First-principles data

With transition-state theory on ωB97M-V//r2SCAN+rVV10, we obtain for H2 adsorbed on a-Al2O3 (7.2 OH/nm²) bearing O-MoOCl3* from O-H* + MoOCl4 → O-MoOCl3* + HCl (1.11 nm² cell, gas at 10 Pa) (remark: not checked against measurements; one patch of a glass that a learned potential made; the slab has a lower form) a log₁₀ of the equilibrium fractional surface coverage of the undissociated molecule at 250 °C, reactions excluded of -8.0.
Calculations on thermal ALD of RuSi on Ru/Si-terminated CsCl-type RuSi(110) from Ru(dmbd)(CO)3, then SiH3Cl (doses: 10 Pa for 2 s then 100 Pa for 10 s, with 5 s purges, dmbd: 2,3-dimethylbutadiene) with a mean-field microkinetic model on RPBE//rev-vdW-DF2 (worse than guessing on published processes) (remark: this model missed its lab check; growth from the precursor alone may be false; the model has no sink for the precursor's carbon, so any that stays limits growth; some by-products' volatility is assumed; saturation is unsure, as dense layers rebuild the surface; no growth of RuSi; that may be false, as this functional puts deposition too far uphill) yield a net Ru atom uptake per ALD cycle at 400 °C of 0.00 atoms/nm² and a net Si atom uptake per ALD cycle at 400 °C of 0.00 atoms/nm².
Calculations on the MoO2I adsorbate on Mo(321) with rev-vdW-DF2 (remark: some starts fell apart, so it may be short-lived) yield a vibrational zero-point energy change accompanying adsorption of 0.02 eV, a Bader charge on the adsorbate (net) of -1.91 e, a change in work function due to adsorption of one adsorbate per 1.11 nm² of 0.00 eV and a wavenumber of the stiffest harmonic adsorbate mode of 544 cm-1.
With LAK on r2SCAN geometries, we obtain for a Ga atom (bonded to 4 O at 1.82 to 1.87 Å) (the higher in coupling of 2 such) in amorphous oxide with a metal composition of In:Ga:Zn = 3:1:2 (defect-free, quenched sample 5) (remark: such values missed their lab check; a learned potential made the glass) a ⁷¹Ga quadrupole coupling constant (C_Q) of 12.0 MHz.
With optB88-vdW//rev-vdW-DF2, we obtain for H/MoSi2(112) (tetragonal, Si termination, O precoverage 12.1 nm⁻²) (1.24 nm² cell) (remark: the same calculation in rev-vdW-DF2 missed its lab check on clean surfaces; the surface itself rearranges; the layer has a lower arrangement that the search missed; may include a further rebuilding of the surface) a formation energy referenced to gas-phase H2 of -0.23 eV and a change in adsorption energy relative to the clean surface (positive = weaker binding) of 0.30 eV.
Calculations on ZrO2:(Ca,Ta) in the polar Pca2₁ phase, on 3.12% and 6.25% of cation sites respectively (stress-free, one quasi-random Zr29Ta2CaO64 cell) with DFT-r2SCAN (remark: not checked against measurements) yield a lattice constant a of 5.286 Å, a b-axis lattice constant of 5.067 Å and a lattice constant c of 5.098 Å.
With DFT-HSE06, we obtain for the hydrogen–carbon complex (H_i–C_Si) in zinc-blende Si0.5Ge0.5 (an ordered alloy, charge 0, spin 1/2, about C3v symmetry, nucleus: Ge with 4 Si at 2.39 to 2.40 Å, 7.54 Å from the atom with the most spin, mean of 3 alike) a Voronoi spin population of the atom of 0.006 electrons, a s contribution to the site's PAW-sphere spin magnetisation of 0.001 electrons and a PAW-sphere p spin population of the atom of 0.002 electrons.
With rev-vdW-DF2//r2SCAN+rVV10, we obtain for the reaction O-Si(SiCl3)Cl2* + H2O → O-Si(SiCl3)Cl(OH)* + HCl (co-reactant's ligand exchange; following O-H* + Si2Cl6 → O-Si(SiCl3)Cl2* + HCl; the grafted Si is bonded to one O of the surface; SiCl3 = trichlorosilyl) on amorphous InGaZnO4 with 6.9 OH per nm² (1.16 nm² cell) (remark: r2SCAN+rVV10 missed its lab check on barriers; one patch of a glass that a learned potential made) an activation energy from an intermediate of 0.86 eV, a transition-state energy relative to the separated reactants of 0.03 eV, a reverse activation energy from an intermediate of 0.65 eV and an overall energy barrier including desorption (largest rise from any state to a later one) of 0.86 eV.